1. C2As2Te (P-3m1), sheet, 1 layer: PBE+D3(BJ) mean distance to the nearest neighbour 2.082 Å, height between the outermost atoms 6.435 Å, lattice constant a 3.146 Å
2. rhombohedral Ga2NAs (No. 160), sulfur on the nitrogen site (S_N), 25% S: GGA-PBEsol lattice constant a 3.763 Å, lattice constant c 18.23 Å, mean distance from the doped site to its 4 nearest neighbours 2.520 Å, change in volume per atom 9.468 %
3. (11-20) hexagonal BaSi2 surface (No. 191), 6.1 Å film: GGA-PBE density of states within about 0.2 eV of the Fermi level 0.452 states/eV per atom
4. Fe3Mn2, (100)-oriented film, about 10 Å thick ({211} on the underlying cubic axes), with Cr for the outermost Mn: LDA (remark: doubtful) mean distance to the nearest neighbour 2.298 Å, height between the outermost atoms 9.411 Å, distance from a replaced site to the nearest atom of the rest of the film 2.227 Å